DFT results

- ordered W0.5Mo0.5P1.25As0.75 (Cm, no. 8): GGA-PBEsol near-Fermi-level density of states (DOS, window half-width ≈ 0.4 eV) 0.217 states/eV per atom